First-principles data

Ti2Sn3S7Se3 (P3m1), -0.75% uniaxial deformation along [11-20]; rVV10; uniaxial stress (tension positive) -0.750 GPa
L12 Au3Cu, -3% uniaxial deformation along [111]; r²SCAN+D3(BJ); uniaxial stress (tension positive) -3.786 GPa
VCo3Al2 (P4/mmm), under uniaxial strain of +2.4% in the [001] direction, other dimensions fixed; HSE (remark: doubtful); uniaxial stress (tension positive) 6.272 GPa
In4N3As (P3m1), -3.6% uniaxial strain along [0001]; GGA-PBEsol; uniaxial stress (tension positive) -4.695 GPa
CsYHgF6 (P312), +1% uniaxial strain along [0001]; TM; uniaxial stress (tension positive) 0.097 GPa